BaB2C2 (I4/mcm), (101) surface; r2SCAN; IP 3.1 eV
Fe3IrO6 (Ia-3); HSE06; theoretical direct band gap 2.02 eV
MnAs2O6 (P-31m); r2SCAN; formation enthalpy -1.5 eV per atom
SrMnGe2O6 (C2/c); r²SCAN+U; formation enthalpy -2.3 eV per atom